Computed values

KSn2Br5 (I4/mcm), (102) surface, ending in Sn over Br, from the bulk band edges
functional: r2SCAN+rVV10
electron affinity: 3.58 eV

monoclinic Cu$_2$CdSiTeSe$_3$(1 1 0) slab (#8), outermost layer half a plane of Te, subsurface Cu, from the bulk band edges
functional: hybrid DFT (HSE06)
ionization potential: 5.98 eV

trigonal LaYCu$_2$Si$_2$(10-10) slab (#164), outermost layer CuSi, subsurface LaY
functional: DFT (r2SCAN)
surface formation energy: 1.74 J/m²

monoclinic AgAl(SO$_4$)$_2$(1 1 0) slab (#12), outermost layer half a plane of O, subsurface S, half a plane of O and 2 O
functional: DFT (r2SCAN)
position of filled surface states above the valence band edge: 0.36 eV
mean tensile surface stress (τ$_{11}$ + τ$_{22}$)/2: 0.6 N/m

silicon nitride (Si$_3$N$_4$), sodium diffusing interstitially, β-phase, charge state +1
functional: CCSD(T) embedded in RPA+
remark: In this method r2SCAN's two structures are level within 0.03 eV, so they probably aren't its own minimum and saddle, and its own barrier may be higher; this method missed its lab check
migration barrier along [0 0 1]: 0.01 eV

BaCuO2 (Cmcm), (010) surface, ending in Ba over 2 O
functional: DFT (r2SCAN)
position of filled surface states above the valence band edge: 0.17 eV
mean tensile surface stress (τ$_{11}$ + τ$_{22}$)/2: 0.9 N/m

LaCu2Ge2 (I4/mmm), (001) surface, ending in half a plane of La over Ge
functional: DFT (r2SCAN)
outward displacement of the outermost La atoms relative to the slab centre: -0.37 Å

triclinic Ba$_2$P$_2$TeO$_9$ (#2), tellurium antisite on the barium site (TeBa), site 2i at 0.37 0.81 0.42
functional: r2SCAN with HSE06 band edges
(−2/−1) thermodynamic transition level above the valence band edge: 4.25 eV
(−2/−1) thermodynamic transition level below the conduction band edge: 0.91 eV

trigonal P$_2$TeO$_6$F$_2$ (#147)
functional: r2SCAN+rVV10
energy of exfoliation: 12.5 meV Å⁻²
E$_{exf}$: 26 meV atom⁻¹
monolayer ionization potential: 7.51 eV

orthorhombic Li$_2$MgBr$_4$ (#65), europium substitutional on lithium (EuLi)
functional: r2SCAN with HSE06 band edges
zero-phonon line for electron capture in charge state +2: 4.63 eV
structural relaxation energy after a defect of charge +2 captures an electron: 0.52 eV
avg. phonon energy (e⁻ capture at q = +2): 25 meV
lower limit of the Huang-Rhys parameter for electron capture at q = +2: 20.8
classical CC-diagram barrier to nonradiative electron trapping by a defect of charge +2: 8.09 eV
luminescence peak if a centre of charge +2 captures an electron radiatively: 4.11 eV

C8H16B2CaN4 (Ccce)
functional: r2SCAN+rVV10
interlayer binding energy without relaxation of the isolated layer: 26.7 meV Å⁻²
basal spacing of the crystal: 5.14 Å
shortest distance between atoms in adjacent layers: 2.23 Å

orthorhombic La$_2$RhN$_3$(1 0 1) slab (#71), outermost layer La, subsurface N
functional: DFT (r2SCAN)
mean tensile surface stress (τ$_{11}$ + τ$_{22}$)/2: 1.2 N/m